Calculated properties

According to LAK on r2SCAN geometries, an O atom (bonded to 2 In and 1 Ga; 1.79 Å from the defect) at interstitial H (charge -1; as a hydroxyl; nearest metals In at 2.6 Å, In at 2.6 Å, In at 2.7 Å, Ga at 3.1 Å and In at 3.1 Å) in amorphous indium gallium zinc oxide with an atomic ratio of In:Ga:Zn = 4:1:1 (remark: such values missed their lab check; a learned potential made the glass; metals trap two of the electrons, and in HSE06 such forms are almost never as stable as charge +1; includes a lasting rearrangement of the glass) has a ¹⁷O QCC (C_Q) of -4.09 MHz. According to r2SCAN with semicore states, an O atom (bonded to 1 In, 1 Ga and 2 Zn at 1.84 to 2.15 Å) in amorphous indium gallium zinc oxide with an atomic ratio of In:Ga:Zn = 2:1:3 (defect-free, quenched sample 7) (remark: such values missed their lab check; a learned potential made the glass) has a ¹⁷O QCC (C_Q) of -2.36 MHz. According to r2SCAN with semicore states, an O atom (bonded to 1 Ga and 3 Zn at 1.84 to 2.32 Å) in amorphous Ga-Zn-O with Ga:Zn = 1:1 (defect-free, quenched sample 4) (remark: such values missed their lab check; a learned potential made the glass) has a ¹⁷O QCC (C_Q) of 3.71 MHz. According to r²SCAN, an O atom (bonded to 1 In and 2 Ga; 3.28 Å from the defect) at interstitial H (charge -1; as a hydroxyl; nearest metals Ga at 2.3 Å, Ga at 2.6 Å, In at 2.6 Å, In at 2.9 Å and Ga at 3.1 Å) in amorphous In-Ga oxide (In:Ga = 1:1) (remark: such values missed their lab check; a learned potential made the glass; metals trap two of the electrons, and in HSE06 such forms are almost never as stable as charge +1; includes a lasting rearrangement of the glass) has a ¹⁷O QCC (C_Q) of 6.51 MHz and an EFG asymmetry parameter η of 0.43. At the HSE06 on r2SCAN geometries level, an O atom (bonded to 1 In and 3 Zn; 2.95 Å from the defect) at an O vacancy holding one H (charge -1; as H on metal; the missing O was bonded to 1 Ga and 2 Zn; nearest metals Ga at 1.6 Å, Zn at 1.7 Å, Zn at 2.3 Å, Zn at 3.1 Å and Zn at 3.2 Å) in amorphous indium gallium zinc oxide with an atomic ratio of In:Ga:Zn = 1:1:4 (remark: such values missed their lab check; a learned potential made the glass; metals trap two of the electrons, and in HSE06 such forms are almost never as stable as charge +1; the sign means little, as η is near 1) shows a ¹⁷O QCC (C_Q) of -2.30 MHz. At the HSE06 on r2SCAN geometries level, an O atom (bonded to 2 In and 1 Ga; 2.82 Å from the defect) at an O vacancy holding one H (charge -1; as H on metal; the missing O was bonded to 2 In, 1 Ga and 1 Zn; nearest metals In at 1.7 Å, Zn at 2.2 Å, Ga at 2.3 Å, In at 3.1 Å and Ga at 3.4 Å) in amorphous In-Ga-Zn oxide (In:Ga:Zn = 2:3:1) (remark: such values missed their lab check; a learned potential made the glass; it may ionize in a larger cell; metals trap two of the electrons, and in HSE06 such forms are almost never as stable as charge +1; the sign means little, as η is near 1) shows a ¹⁷O QCC (C_Q) of 5.17 MHz. At the LAK on r2SCAN geometries level, an O atom (bonded to 1 Ga and 2 Zn; 3.33 Å from the defect) at an O vacancy with one H 2.1 Å away (charge -1; as H on metal; the missing O was bonded to 1 In, 1 Ga and 1 Zn; the metals nearest to the vacant site are Zn at 1.5 Å, Ga at 1.6 Å, In at 2.4 Å, Ga at 3.1 Å and Zn at 3.3 Å) in amorphous indium gallium zinc oxide with an atomic ratio of In:Ga:Zn = 1:3:2 (remark: such values missed their lab check; a learned potential made the glass; the structure isn't a minimum in HSE06; metals trap two of the electrons, and in HSE06 such forms are almost never as stable as charge +1) shows a ¹⁷O QCC (C_Q) of 5.13 MHz. According to r²SCAN, an O atom (bonded to 4 In; 2.29 Å from the defect) at an O vacancy (charge +2; the missing O was bonded to 2 In and 1 Ga; nearest metals Ga at 2.0 Å, In at 2.0 Å, In at 2.5 Å, In at 3.4 Å and In at 3.4 Å) in amorphous In-Ga oxide (In:Ga = 2:1) (remark: such values missed their lab check; a learned potential made the glass) has a ¹⁷O QCC (C_Q) of -1.81 MHz and an EFG asymmetry parameter η of 0.74. According to LAK on r2SCAN geometries, an O atom (bonded to 2 Ga and 1 Zn; 3.01 Å from the defect) at an O vacancy holding two H (charge +2; as one H on metal and a hydroxyl; the missing O was bonded to 1 In, 1 Ga and 1 Zn; nearest metals Zn at 1.9 Å, Ga at 2.1 Å, In at 2.9 Å, Ga at 3.3 Å and Ga at 3.3 Å) in amorphous indium gallium zinc oxide with an atomic ratio of In:Ga:Zn = 1:2:1 (remark: such values missed their lab check; a learned potential made the glass) has a ¹⁷O QCC (C_Q) of 4.79 MHz. At the LAK on r2SCAN geometries level, an O atom (bonded to 4 In at 2.14 to 2.24 Å) in amorphous In-Ga oxide (In:Ga = 3:1) (defect-free, quenched sample 7) (remark: such values missed their lab check; a learned potential made the glass; the sign means little, as η is near 1) shows a ¹⁷O QCC (C_Q) of -1.75 MHz. According to HSE06 on r2SCAN geometries, an O atom (bonded to 3 In and 1 Ga; 3.56 Å from the defect) at interstitial H (charge -1; as H on metal; nearest metals Ga at 1.7 Å, In at 2.1 Å, Ga at 2.5 Å, Ga at 3.1 Å and Ga at 3.4 Å) in amorphous In-Ga-O with In:Ga = 1:2 (remark: such values missed their lab check; a learned potential made the glass; usually not the lowest form at this charge) has a ¹⁷O QCC (C_Q) of -2.23 MHz. According to r²SCAN, an O atom (bonded to 2 In and 1 Zn; to 3 In without the defect; 2.48 Å from the defect) at an O vacancy (charge +2; the missing O was bonded to 2 In and 2 Zn; nearest metals Zn at 2.0 Å, In at 2.2 Å, Zn at 2.3 Å, In at 2.4 Å and In at 3.6 Å) in amorphous In-Zn-O with In:Zn = 2:1 (remark: such values missed their lab check; a learned potential made the glass; includes a lasting rearrangement of the glass) has a ¹⁷O QCC (C_Q) of -4.02 MHz and an EFG asymmetry parameter η of 0.72. According to HSE06 on r2SCAN geometries, an O atom (bonded to 1 In and 2 Zn; 3.81 Å from the defect) at an O vacancy (charge +2; the missing O was bonded to 2 In and 2 Zn; nearest metals In at 2.2 Å, Zn at 2.2 Å, In at 2.3 Å, Zn at 2.8 Å and Zn at 3.4 Å) in amorphous In-Zn oxide (In:Zn = 1:2) (remark: such values missed their lab check; a learned potential made the glass) has a ¹⁷O QCC (C_Q) of 4.62 MHz. At the HSE06 on r2SCAN geometries level, an O atom (bonded to 2 In, 1 Ga and 1 Zn; to 2 In and 1 Ga without the defect; 2.51 Å from the defect) at interstitial H (charge -1; as H on metal; nearest metals In at 1.9 Å, In at 1.9 Å, Zn at 2.3 Å, In at 2.7 Å and Ga at 3.3 Å) in amorphous indium gallium zinc oxide with an atomic ratio of In:Ga:Zn = 3:2:1 (remark: such values missed their lab check; a learned potential made the glass; usually not the lowest form at this charge) shows a ¹⁷O QCC (C_Q) of -1.72 MHz. At the HSE06 on r2SCAN geometries level, an O atom (bonded to 1 In, 1 Ga and 1 Zn; 2.80 Å from the defect) at an O vacancy with one H 3.5 Å away (charge -1; as H on metal; the missing O was bonded to 3 In and 1 Zn; the metals nearest to the vacant site are Zn at 1.5 Å, Zn at 1.7 Å, Zn at 1.8 Å, Zn at 2.4 Å and Zn at 3.2 Å) in InGaZnO4 in the amorphous state (remark: such values missed their lab check; a learned potential made the glass; metals trap two of the electrons, and in HSE06 such forms are almost never as stable as charge +1; includes a lasting rearrangement of the glass) shows a ¹⁷O QCC (C_Q) of 4.36 MHz. At the LAK on r2SCAN geometries level, an O atom (bonded to 2 Ga and 1 Zn; 3.89 Å from the defect) at interstitial H (charge -1; as a hydroxyl; nearest metals Ga at 2.5 Å, Ga at 2.7 Å, Ga at 3.1 Å, Ga at 3.3 Å and Ga at 3.3 Å) in amorphous Ga-Zn-O with Ga:Zn = 2:1 (remark: such values missed their lab check; a learned potential made the glass; metals trap two of the electrons; includes a lasting rearrangement of the glass) shows a ¹⁷O QCC (C_Q) of 4.81 MHz. At the LAK on r2SCAN geometries level, an O atom (bonded to 3 In and 1 Zn; 2.86 Å from the defect) at interstitial H (charge -1; as a hydroxyl; nearest metals Zn at 2.5 Å, In at 2.6 Å, In at 2.6 Å, In at 2.7 Å and In at 3.1 Å) in amorphous In-Zn-O with In:Zn = 5:1 (remark: such values missed their lab check; a learned potential made the glass; it may ionize in a larger cell; metals trap two of the electrons, and in HSE06 such forms are almost never as stable as charge +1; includes a lasting rearrangement of the glass) shows a ¹⁷O QCC (C_Q) of 3.13 MHz. At the r2SCAN with semicore states level, an O atom (bonded to 2 In and 2 Ga at 1.88 to 2.58 Å) in amorphous indium gallium zinc oxide with an atomic ratio of In:Ga:Zn = 1:4:1 (defect-free, quenched sample 7) (remark: such values missed their lab check; a learned potential made the glass) shows a ¹⁷O QCC (C_Q) of 4.58 MHz. According to LAK on r2SCAN geometries, an O atom (bonded to 1 In and 3 Zn; 3.33 Å from the defect) at an O vacancy (charge 0; the missing O was bonded to 1 In and 2 Zn; nearest metals Zn at 1.4 Å, Zn at 1.7 Å, In at 1.9 Å, Zn at 3.4 Å and Zn at 3.5 Å) in amorphous In-Zn oxide (In:Zn = 1:1) (remark: such values missed their lab check; a learned potential made the glass; the sign means little, as η is near 1) has a ¹⁷O QCC (C_Q) of 2.56 MHz. According to HSE06 on r2SCAN geometries, an O atom (bonded to 1 In and 3 Zn; 3.01 Å from the defect) at interstitial H (charge +1; as a hydroxyl; nearest metals Zn at 2.2 Å, Zn at 2.4 Å, Zn at 2.6 Å, Zn at 2.7 Å and In at 2.8 Å) in amorphous In-Zn oxide (In:Zn = 1:5) (remark: such values missed their lab check; a learned potential made the glass) has a ¹⁷O QCC (C_Q) of -1.58 MHz. At the HSE06 on r2SCAN geometries level, an O atom (bonded to 3 Ga; 3.01 Å from the defect) at an O vacancy holding one H (charge -1; as H on metal; the missing O was bonded to 4 Ga; nearest metals Ga at 1.4 Å, Ga at 1.8 Å, Ga at 2.3 Å, Ga at 2.5 Å and Ga at 3.3 Å) in amorphous In-Ga oxide (In:Ga = 1:5) (remark: such values missed their lab check; a learned potential made the glass; it may ionize in a larger cell; metals trap two of the electrons, and in HSE06 such forms are almost never as stable as charge +1) shows a ¹⁷O QCC (C_Q) of 5.10 MHz. According to HSE06 on r2SCAN geometries, an O atom (bonded to 2 Ga and 2 Zn; 3.00 Å from the defect) at an O vacancy holding one H (charge +1; as H on metal; the missing O was bonded to 4 Zn; nearest metals Zn at 1.7 Å, Zn at 1.9 Å, Zn at 2.1 Å, Zn at 2.4 Å and Zn at 3.4 Å) in amorphous Ga-Zn-O with Ga:Zn = 1:2 (remark: such values missed their lab check; a learned potential made the glass) has a ¹⁷O QCC (C_Q) of -3.81 MHz. At the LAK on r2SCAN geometries level, an O atom (bonded to 2 In and 2 Zn; to 2 In and 1 Zn without the defect; 3.69 Å from the defect) at interstitial H (charge -1; as a hydroxyl; nearest metals Zn at 2.4 Å, Zn at 2.5 Å, In at 2.7 Å, In at 3.0 Å and Zn at 3.1 Å) in amorphous indium gallium zinc oxide with an atomic ratio of In:Ga:Zn = 5:1:3 (remark: such values missed their lab check; a learned potential made the glass; it may ionize in a larger cell; metals trap two of the electrons, and in HSE06 such forms are almost never as stable as charge +1) shows a ¹⁷O QCC (C_Q) of 1.59 MHz. According to r²SCAN, an O atom (bonded to 3 In; 3.32 Å from the defect) at an O vacancy holding one H (charge +1; as H on metal; the missing O was bonded to 3 In and 1 Zn; nearest metals In at 2.2 Å, In at 2.3 Å, Zn at 2.7 Å, In at 2.7 Å and Zn at 3.6 Å) in amorphous indium gallium zinc oxide with an atomic ratio of In:Ga:Zn = 10:1:1 (remark: such values missed their lab check; a learned potential made the glass) has a ¹⁷O QCC (C_Q) of 3.10 MHz and an EFG asymmetry parameter η of 0.71.